formula; symmetry; case; functional; remark; result
TiGeO3; No. 148; -; r²SCAN+U+rVV10; -; calculated Eg (direct) 1.66 eV
Ir3HoGe7(21-31) slab; No. 167; -; r²SCAN+rVV10; perhaps lowered by a distortion; surface energy per unit area 1.56 J m⁻²
CaBaO2; No. 62; -; r2SCAN; -; calculated Eg (direct) 3.30 eV
MnFe4Ga; P3m1; (11-20) surface; r2SCAN; -; work function φ 4.46 eV
Ga7Ge2; P-31m; -; r2SCAN; -; magnetic moment per atom 0.00 μB/atom
ZnMg4O5(101) slab; No. 12; -; r2SCAN; -; surface energy per unit area 1.04 J m⁻²
Ag3RbCs2P2; No. 166; -; AMSET without the carriers' screening of phonons (r²SCAN's bands fitted to HSE06's, with spin-orbit coupling); -; "AMSET-calculated hole mobility μh at 600 K 1 cm²/Vs; AMSET-calculated p-type power factor maximized over carrier concentration at 600 K 3.5 μW/(cm K²); p-type Seebeck coefficient S (10¹⁹ cm⁻³, 600 K, AMSET) 533 μV K⁻¹; maximum p-type thermoelectric figure of merit at 600 K (assumed κL) 0.20; AMSET hole mobility along the second-best axis at 600 K 1 cm²/Vs; polar optical phonon scattering rate of holes in the pure crystal at 600 K 632.5 per ps"
InCdAgS3; No. 8; -; Boltzmann equation in r²SCAN+rVV10; -; "off-diagonal share of the lattice thermal conductivity at 300 K from r2SCAN Boltzmann transport 9.14 %; lattice thermal conductivity anisotropy ratio κ_max/κ_min at 300 K (BTE, r2SCAN) 1.75; lattice thermal conductivity along the least conductive direction at 300 K (BTE, r2SCAN) 0.86 W/(m·K); average phonon broadening relative to mode frequency at 300 K from the BTE with the r2SCAN functional 3.66 %; average κL at 300 K (BTE, r2SCAN) 1.10 W/(m·K)"